DFT results

Calculations on the osmium palladium silicide Os15PdSi16 (R3) with r²SCAN, quasi-harmonic to first order yield a r²SCAN orientation-averaged coefficient of linear thermal expansion at room temperature of 4.4 10⁻⁶/K, a mean linear CTE (300–1000 K, r2SCAN) of 4.6 10⁻⁶/K, a thermodynamic Gruneisen parameter γ_th at room temperature from the r2SCAN meta-GGA of 0.99 and an α_V B_T (300 K, r²SCAN) of 2.67 MPa/K.
Calculations on the tantalum vanadium oxide Ta2V4O9 (C2/c) with r²SCANh yield a magnetization M of 0.00 Bohr magnetons per atom.